First-principles data

Task: estimate the vdW-DF-cx result for smithsonite (ZnCO₃) (R-3c, rhombohedral).
Answer: stiffness matrix element C33 155 GPa, stiffness matrix element C44 43.7 GPa and stiffness matrix element C66 71.4 GPa